Computed values

LaNiAu intermetallic in C2/m, No. 12; r2SCAN; permittivity at 633 nm (ε1): -2.1; permittivity at 633 nm (ε2): 19
SrPdCu4 in F-43m; r2SCAN; interband ε2 (3 eV): 9.9; interband ε2 (5 eV): 5.5
AsBi2SSr6 in P21/c, No. 14; r2SCAN+rVV10; electrons per atom (filled shells, As 4p): 5.0; band centre from the Fermi level (filled shells, As 4p): -2.26 eV; electrons per atom (filled shells, S 3p): 5.4; band centre from the Fermi level (filled shells, S 3p): -4.34 eV
SrLaCo2Si2 in P4mm; r2SCAN; unscreened plasma energy of free electrons: 2.03 eV; least unscreened plasma energy over polarisations: 1.88 eV; lowest plasmon: 13.50 eV; plasmonic quality −ε1/ε2 at 633 nm: 0.07; sunlight absorbed by an opaque piece: 50 %; daylight through a 10 nm film: 37 %
V12Rh3Ga in Pmmm; r2SCAN; absorption of a small sphere in water (400 to 700 nm): 11 μm²/μm³; absorption of a small sphere in water (700 to 1350 nm): 2.7 μm²/μm³
ordered Cd0.5Zn0.5S in P3m1, No. 156; r2SCAN; distance to the next valence band: 0.00 eV
In8Ga2Sn intermetallic in C2/m, No. 12; r2SCAN; permittivity at 633 nm (ε1): -41; permittivity at 633 nm (ε2): 19
potassium cerium niobium oxide K3CeNb2O8 in P-3m1, No. 164; HSE06; theoretical least direct gap: 3.32 eV
tantalum chromium phosphide TaCrP4 in Cm, No. 8; r2SCAN; sizes of spin moments (with spin-orbit coupling, Cr): 1.50 μB
C17H20F2N4O3S in P1, No. 1; r2SCAN+rVV10 shifted to the HSE06 gap; refractive index at long wavelengths: 1.69; electronic permittivity: 2.87; refractive index at 589 nm: 1.72; birefringence at long wavelengths: 0.174; birefringence at 589 nm: 0.192; Abbe number: 37
barium platinum zinc arsenide Ba2Pt6ZnAs in C2/m, No. 12; r2SCAN; electrons per atom (filled shells, Ba 5p): 6.0; band centre from the Fermi level (filled shells, Ba 5p): -13.20 eV; electrons per atom (filled shells, Pt 5d): 9.2; band centre from the Fermi level (filled shells, Pt 5d): -2.95 eV; electrons per atom (filled shells, Zn 3d): 10; band centre from the Fermi level (filled shells, Zn 3d): -7.14 eV
manganese sulfide MnS in Amm2, No. 38; r2SCAN; electron density of states mass: 0.94 m_e; effective density of conduction states at 300 K: 2.3e+19 per cm³; distance to the next conduction band of its spin: 0.22 eV; hole mass: 1.3 m_e; hole density of states mass: 3.3 m_e; effective density of valence states at 300 K: 1.5e+20 per cm³
sodium titanium chloride Na5TiCl8 in Cmmm, No. 65; HSE06; theoretical band gap: 2.85 eV
Zr6Pd7Ga16 intermetallic in Fm-3m, No. 225; r2SCAN; absorption of a small sphere in water (400 to 700 nm): 13 μm²/μm³; absorption of a small sphere in water (700 to 1350 nm): 3.7 μm²/μm³
cerium gallium telluride CeGaTe2 in P21/m, No. 11; r2SCAN+rVV10; electrons per atom (filled shells, Ce 5d): 2.0; electrons per atom (filled shells, Ce 4f): 1.2; band centre from the valence band top (filled shells, Ce 4f): -0.19 eV; electrons per atom (filled shells, Ga 4s): 1.5; band centre from the valence band top (filled shells, Ga 4s): -4.99 eV; electrons per atom (filled shells, Ga 4p): 1.6
BP in R-3m, No. 166; r2SCAN; bulk over shear modulus: 0.99; longitudinal sound speed: 11.5 km/s; transverse sound speed: 7.57 km/s; mean sound speed: 8.29 km/s; Debye temperature: 1086 K; minimum lattice thermal conductivity: 2.9 W/(m K); vs observed: BP (F-43m): Debye temperature = 982 K